[r2SCAN ΔSCF on r2SCAN+rVV10 geometries] hydroxylated m-HfO2(-111) slab with 2.3 singly coordinated and 2.3 bridge-bonded OH groups per nm² of surface, O atom (in C8H11O2Si; bonded to C and Si, and to Hf of the surface; one of 2 alike) of the adsorbed product of the step O-H* + SiPh(OMe)3 → O-SiPh(OMe)2* + MeOH, at a coverage of 0.76/nm² (remark: its lab check passed, but had no case like this; the product may have lower forms): core-level O 1s binding energy (from the vacuum level of the adsorbate-free surface, calibrated to one measured line) = 537.11 eV, core-level O 1s binding-energy shift (relative to the substrate's own line) = 1.91 eV, initial-state part of the O 1s shift (relative to the substrate's own line) = 1.04 eV, final-state (screening) part of the O 1s shift (relative to the substrate's own line) = 0.87 eV
[PBEsol ΔSCF on r2SCAN+rVV10 geometries] bare cubic TaN(100), distorted, O atom (bonded to Ta of the surface) of reacted O3 (split into 3 × O (on Ta)), coverage 0.65 per nm² (remark: its lab check passed, but had no case like this; the thin slab distorts; the surface is metastable, as it has a lower form; the slab is probably too thin, so it may be 0.4 eV off; other products may be lower): core-level O 1s binding energy (from the Fermi level, calibrated to one measured line) = 530.00 eV
[r2SCAN ΔSCF on r2SCAN+rVV10 geometries] clean (0001)-oriented α-Al2O3 surface, surface O atom (bonded to 3 Al, and to Hf of the adsorbate; level with the adsorbate-free surface's top heavy atom; one of 3 alike) beside reacted HfI4 (split into HfI3 (on Al and O) and I (on Al)), at a coverage of 0.73/nm² (remark: its lab check passed, but had no case like this; other products may be lower): core-level O 1s binding energy (from the vacuum level of the adsorbate-free surface, calibrated to one measured line) = 536.73 eV, core-level O 1s binding-energy shift (relative to the substrate's own line) = 1.39 eV, initial-state part of the O 1s shift (relative to the substrate's own line) = 1.76 eV, final-state (screening) part of the O 1s shift (relative to the substrate's own line) = -0.37 eV
[PBEsol ΔSCF on r2SCAN+rVV10 geometries] gaseous isocyanic acid (HNCO), O atom (bonded to C), molecule in vacuo: core-level O 1s binding energy (from the vacuum level, calibrated to one measured line) = 540.33 eV, core-level O 1s binding-energy shift (relative to O bonded to 2 H in gaseous H2O) = 0.43 eV
[r2SCAN ΔSCF on r2SCAN+rVV10 geometries] TiN(111), with a full layer of O in the places of the next N, and H on one O in three, surface O atom (bonded to 3 Ti, and to Al of the adsorbate; level with the adsorbate-free surface's top heavy atom) beside intact adsorbed AlMe3, coverage 1.08 per nm² (remark: its lab check passed, but had no case like this; an idealized termination): core-level O 1s binding energy (from the Fermi level, calibrated to one measured line) = 530.85 eV
[HSE06 ΔSCF on r2SCAN+rVV10 geometries] bixbyite-phase Y2O3(111) after hydroxylation, with 3.1 OH/nm² in bridging positions, surface O atom (bonded to 3 Y, and to Si of the adsorbate; level with the adsorbate-free surface's top heavy atom) beside the adsorbed product of the step O-H* + SiMe3(NMe2) → O-SiMe3* + HNMe2, at a coverage of 0.52/nm² (remark: its lab check passed, but had no case like this; the product may have lower forms): core-level O 1s binding energy (from the vacuum level of the adsorbate-free surface, calibrated to one measured line) = 534.39 eV, core-level O 1s binding-energy shift (relative to the substrate's own line) = 1.58 eV
[HSE06 ΔSCF on r2SCAN+rVV10 geometries] hydroxylated α-cristobalite SiO2(101) (single silanols, 4.9 OH/nm²), surface O atom (bonded to H and Si, and to Zr of the adsorbate; level with the adsorbate-free surface's top heavy atom) beside the adsorbed product of the step O-Zr(C5H5)(NMe2)2* + H → O-Zr(C5H5)(NMe2)* + HNMe2 (earlier: ZrCp(NMe2)3 binds at O-H and loses NMe2 as HNMe2), at a coverage of 0.61/nm² (remark: its lab check passed, but had no case like this; the product may have lower forms; less sure, as electrons probably drifted into a level that the hole pulls down): core-level O 1s binding energy (from the vacuum level of the adsorbate-free surface, calibrated to one measured line) = 539.24 eV, core-level O 1s binding-energy shift (relative to the substrate's own line) = 1.29 eV
[PBEsol ΔSCF on r2SCAN+rVV10 geometries] Mo(110), with half a layer of O in threefold hollows (2×1), O atom (in CH3O3S; bonded to S, and to 2 Mo of the surface) of reacted MeSO3H (split into CH3O3S (on Mo) and H (on O)), coverage 0.89 per nm² (remark: its lab check passed, but had no case like this; other products may be lower): core-level O 1s binding energy (from the Fermi level, calibrated to one measured line) = 532.62 eV
[r2SCAN ΔSCF on r2SCAN+rVV10 geometries] hydroxylated β-Ga2O3(010), with 5.8 terminal OH and 5.8 bridging OH per nm², surface O atom (bonded to H and Ga, and to Ga of the adsorbate; 0.3 Å below the adsorbate-free surface's top heavy atom) beside the adsorbed product of the step O-H* + GaMe3 → O-GaMe2* + CH4, coverage 0.73 per nm² (remark: its lab check passed, but had no case like this; the product may have lower forms): core-level O 1s binding energy (from the vacuum level of the adsorbate-free surface, calibrated to one measured line) = 537.44 eV, core-level O 1s binding-energy shift (relative to the substrate's own line) = 1.70 eV, initial-state part of the O 1s shift (relative to the substrate's own line) = 0.78 eV, final-state (screening) part of the O 1s shift (relative to the substrate's own line) = 0.92 eV
[HSE06 ΔSCF on r2SCAN+rVV10 geometries] clean Si(100)-p(2×2) surface with asymmetric dimers, O atom (in CHO2; bonded to C, and to Si of the surface) of reacted HCOOH (split into CHO2 (on Si) and H (on Si)), at a coverage of 0.85/nm² (remark: other products may be lower): core-level O 1s binding energy (from the vacuum level of the adsorbate-free surface, calibrated to one measured line) = 537.65 eV
[PBEsol ΔSCF on r2SCAN geometries] Mo(110)/a-Al2O3/Mo(110) stack with 6.2 extra O atoms per nm², O atom (bonded to 1 Al at 1.87 Å and 3 Mo at 2.06 to 2.29 Å; 2.9 Å from the defect's centre; 1.4 Å outside the electrode's outer plane) at interstitial H (1.1 Å outside the electrode's outer plane) in a stack (remark: atoms' shifts narrowly missed their lab check; one small model of the interface; the stack has a lower, rebuilt form; the oxide's binding energies are probably too high): core-level O 1s binding energy (from the Fermi level, calibrated to one measured line) = 531.04 eV
[HSE06 ΔSCF on r2SCAN+rVV10 geometries] Si3N4(0001) (β phase, NH2: 6.0 nm⁻², NH: 6.0 nm⁻²), O atom (in C10H14IrO4; bonded to C and Ir; one of 4 alike) of the adsorbed product of the step N-H* + Ir(acac)3 → N-Ir(acac)2* + Hacac, at a coverage of 0.67/nm² (remark: its lab check passed, but had no case like this; the product may have lower forms; less sure, as electrons probably drifted into a level that the hole pulls down): core-level O 1s binding energy (from the vacuum level of the adsorbate-free surface, calibrated to one measured line) = 536.03 eV
[r2SCAN ΔSCF on r2SCAN+rVV10 geometries] Ir(111)-(2×2)-O (θ = 1/4, fcc sites), O atom (bonded to C, and to Ir of the surface) of intact adsorbed CF3COOH, at a coverage of 0.98/nm² (remark: its lab check passed, but had no case like this; at best metastable, as a reacted form is lower; a bond of the surface opens): core-level O 1s binding energy (from the Fermi level, calibrated to one measured line) = 530.32 eV
[r2SCAN ΔSCF on r2SCAN+rVV10 geometries] bare NiAl(110), O atom (bonded to C, and to 2 Al of the surface) of intact adsorbed acetone, coverage 1.08 per nm² (remark: its lab check passed, but had no case like this): core-level O 1s binding energy (from the Fermi level, calibrated to one measured line) = 531.17 eV
[PBEsol ΔSCF on r2SCAN+rVV10 geometries] hydroxylated (-111) face of monoclinic-phase ZrO2 bearing 4.5 bridging OH groups per square nanometer, O atom (in C5HF6O2; bonded to C, and to Zr of the surface; one of 2 alike) of reacted hexafluoroacetylacetone (enol) (split into C5HF6O2 (on Zr) and H (on O)), at a coverage of 0.75/nm² (remark: its lab check passed, but had no case like this; other products may be lower; less sure, as electrons probably drifted into a level that the hole pulls down): core-level O 1s binding energy (from the vacuum level of the adsorbate-free surface, calibrated to one measured line) = 536.97 eV, core-level O 1s binding-energy shift (relative to the substrate's own line) = 2.14 eV
[HSE06 ΔSCF on r2SCAN+rVV10 geometries] hydroxylated anatase TiO2(001) slab with 4.7 terminally bound OH per nm² of surface, O atom (in ClMoO2; bonded to Mo; accepting an H bond from O) of the adsorbed product of the step O-H* + MoO2Cl2 → O-MoO2Cl* + HCl, at a coverage of 0.78/nm² (remark: its lab check passed, but had no case like this; the real surface's full reconstruction is left out; the product may have lower forms): core-level O 1s binding energy (from the vacuum level of the adsorbate-free surface, calibrated to one measured line) = 537.13 eV, core-level O 1s binding-energy shift (relative to the substrate's own line) = 1.38 eV
[RPBE ΔSCF on r2SCAN+rVV10 geometries] clean W(110) surface, O atom (bonded to C, and to 2 W of the surface; one of 2 alike) of intact adsorbed tricarbonyl(2,3-dimethylbutadiene)ruthenium, at a coverage of 0.88/nm² (remark: its lab check passed, but had no case like this; at best metastable, as a reacted form is lower): core-level O 1s binding energy (from the Fermi level, calibrated to one measured line) = 531.43 eV
[LAK ΔSCF on r2SCAN geometries] amorphous HfO2 layer contacted on both sides by Ru(0001), O atom (bonded to 3 Hf at 2.11 to 2.25 Å and 2 Ru at 2.22 to 2.42 Å; 1.9 Å into the amorphous HfO2 from the electrode's outer plane) in a stack (remark: atoms' shifts narrowly missed their lab check; one small model of the interface; the stack has a lower, rebuilt form; the oxide's binding energies are probably too high): core-level O 1s binding energy (from the Fermi level, calibrated to one measured line) = 530.74 eV
[r2SCAN ΔSCF on r2SCAN+rVV10 geometries] clean Co(0001) surface, O atom (in CO; bonded to C) of reacted Mo(CO)6 (split into C5MoO5 (on Co) and CO (on Co)), at a coverage of 1.19/nm² (remark: its lab check passed, but had no case like this; other products may be lower): core-level O 1s binding energy (from the Fermi level, calibrated to one measured line) = 530.77 eV
[r2SCAN ΔSCF on r2SCAN+rVV10 geometries] SnO2(110) (rutile, fluorinated, 4.7 terminal F nm⁻² + 4.7 bridging F nm⁻²), surface O atom (bonded to 3 Sn; 2.0 Å below the surface's top heavy atom; one of 12 alike) (remark: its lab check passed, but had no case like this): core-level O 1s binding energy (from the vacuum level, calibrated to one measured line) = 538.73 eV, core-level O 1s binding-energy shift (relative to the substrate's own line) = 0.08 eV, initial-state part of the O 1s shift (relative to the substrate's own line) = -0.11 eV, final-state (screening) part of the O 1s shift (relative to the substrate's own line) = 0.19 eV
[HSE06 ΔSCF on r2SCAN+rVV10 geometries] gaseous tetrachlorooxotungsten (WOCl4), O atom (bonded to W), molecule in vacuo (remark: its lab check passed, but lacked some of these elements): core-level O 1s binding energy (from the vacuum level, calibrated to one measured line) = 538.93 eV, core-level O 1s binding-energy shift (relative to O bonded to 2 H in gaseous H2O) = -0.97 eV
[r2SCAN ΔSCF on r2SCAN+rVV10 geometries] OH-terminated amorphous InGaZnO4 (6.9 OH nm⁻²), surface O atom (bonded to Ga, and to Ta of the adsorbate; 1.0 Å below the adsorbate-free surface's top heavy atom) beside reacted TaCl5 (split into Cl4Ta (on In and O) and Cl (on Ga)), at a coverage of 0.86/nm² (remark: its lab check passed, but had no case like this; one small patch, and a learned potential made the glass; the surface is metastable, as it has a lower form; other products may be lower): core-level O 1s binding energy (from the vacuum level of the adsorbate-free surface, calibrated to one measured line) = 535.36 eV, core-level O 1s binding-energy shift (relative to the substrate's own line) = 0.81 eV, initial-state part of the O 1s shift (relative to the substrate's own line) = 0.70 eV, final-state (screening) part of the O 1s shift (relative to the substrate's own line) = 0.11 eV
[PBEsol ΔSCF on r2SCAN+rVV10 geometries] clean Ru(0001) surface, O atom (in ClMoO2; bonded to Mo, and to Ru of the surface; one of 2 alike) of the adsorbed product of the step MoO2Cl2 → MoO2Cl* + Cl*, at a coverage of 0.99/nm² (remark: its lab check passed, but had no case like this; the product may have lower forms): core-level O 1s binding energy (from the Fermi level, calibrated to one measured line) = 530.20 eV
[PBEsol ΔSCF on r2SCAN+rVV10 geometries] gaseous (3-aminopropyl)triethoxysilane (APTES), O atom (bonded to C and Si; one of 3 alike), molecule in vacuo: core-level O 1s binding energy (from the vacuum level, calibrated to one measured line) = 537.40 eV, core-level O 1s binding-energy shift (relative to O bonded to 2 H in gaseous H2O) = -2.50 eV
[r2SCAN ΔSCF on r2SCAN+rVV10 geometries] 4H-SiC(0001), with one OH on each top Si atom, surface O atom (bonded to Si, and to Hf of the adsorbate; 0.1 Å above the adsorbate-free surface's top heavy atom) beside reacted Hf(NMe2)4 (turned into C8H25HfN4 (with H from the slab, on O)), coverage 1.02 per nm² (remark: its lab check passed, but had no case like this; an idealized termination; other products may be lower): core-level O 1s binding energy (from the vacuum level of the adsorbate-free surface, calibrated to one measured line) = 534.72 eV
[PBEsol ΔSCF on r2SCAN+rVV10 geometries] Si0.5Ge0.5(100), with OH on each dimer's Si and H on its Ge, on alternate sides of the row, surface O atom (bonded to H and Si, and to In of the adsorbate; level with the adsorbate-free surface's top heavy atom) beside reacted InMe3 (split into C2H6In (on Ge and O) and CH3 (on Si)), coverage 0.82 per nm² (remark: its lab check passed, but had no case like this; one random arrangement of the alloy; other products may be lower): core-level O 1s binding energy (from the vacuum level of the adsorbate-free surface, calibrated to one measured line) = 537.27 eV